- an isolated pair of neutral As and Ag atoms, lowest electronic state found, relative to the separate atoms: scalar-relativistic r2SCAN (remark: not checked against measurements) energy relative to the separated atoms at R = 0.8 Å 449.1 eV, energy relative to the separated atoms at R = 0.9 Å 281.9 eV, energy relative to the separated atoms at R = 1 Å 174.7 eV, energy relative to the separated atoms at R = 1.1 Å 107.8 eV, energy relative to the separated atoms at R = 1.2 Å 66.83 eV, energy relative to the separated atoms at R = 1.3 Å 41.57 eV
- anatase polymorph of TiO2 with substitution of 1 Ti by Lu and 1 O by F in every 8 formula units, lowest arrangement found, stress-free, space group Cmm2, the ideal anatase cell's axes a ≤ b: PBEsol on r2SCAN+rVV10 geometries (remark: not checked against measurements) mean Born dynamical charge of oxygen in the a direction -2.85 e, mean Born effective charge Z*bb of O -3.23 e, average Born effective charge of O along the c axis -2.80 e, mean Born dynamical charge of fluorine in the a direction -3.47 e, mean Born effective charge Z*bb of F -0.85 e, average Born effective charge of F along the c axis -0.94 e
- the aqueous reaction HF + SiF(NH2)2(NHSiH3) → SiH3(NH2) + SiF2(NH2)2, undissociated molecules at 1 mol/L in pure water, no explicit solvent: ωB97M-V/SMD//B3LYP-D4 (remark: checked against only a few measurements; the continuum hydrates HF too weakly) Gibbs free energy change for the reaction at 25 °C -77.1 kJ/mol, ΔE_rxn (electronic) -70.9 kJ/mol
- vacancy-compensated Zn-doped wurtzite Al0.75Sc0.25N (Zn on 18.8% of cation sites, vacancies on 6.25% of N sites), stress-free, one quasi-random Al27Sc12Zn9N45 cell: HSE (remark: not checked against measurements) unit-cell dimension a 3.276 angstrom, lattice constant c 5.068 angstrom